Computed values

Task: estimate the DD-PBE0 result for vacant O site in amorphous In–Zn oxide (In:Zn = 1:2) (remark: a learned potential made the glass; not checked against measurements).
Answer: inter-site standard deviation of the lowest single-step vacancy migration energy, charge +2 0.26 eV

Q: What does PBE0-D3(BJ)/SMD//B3LYP-D4 with no outer waters give for the aqueous conversion of [In(OH)2(H2O)4]⁺ (octahedral, singlet) to [In(OH)2(H2O)5]⁺ (pentagonal bipyramidal, singlet) (balanced with H2O(l)) (remark: not checked against measurements)?
A: The standard Gibbs energy difference (products − reactants) at 25 °C is 17.9 kJ mol⁻¹.

Q: What does r2SCAN on HSE06 geometries give for an interstitial Fe atom (Fe_i) in β-trisilicon tetranitride [P63/m] (charge -2, spin 1, about Cs symmetry, nucleus: N with 3 Si at 1.75 to 1.79 Å, 2.45 Å from the atom with the most spin)?
A: The ¹⁴N nuclear quadrupole coupling constant is -1.62 MHz and the spin-up minus spin-down electron count in the atom's Voronoi cell is 0.007 electrons.

Q: What does rev-vdW-DF2 give for the conversion of adsorbed CH3CH(CH3)NCH and adsorbed oxygen into adsorbed CH3CH(CH3)NC and adsorbed OH on Ni(111) (remark: not checked against measurements)?
A: The reaction energy with each species adsorbed separately is 0.04 eV.